DFT results

At the r²SCAN level, M'-GdO4Ta shows a largest atomic spin magnetic moment of 6.751 μB. According to WC, Sr2FeCuO4 (C2/m) (2 + 2 superlattice) (remark: not the ground state) has a largest atomic spin magnetic moment of 2.632 μB.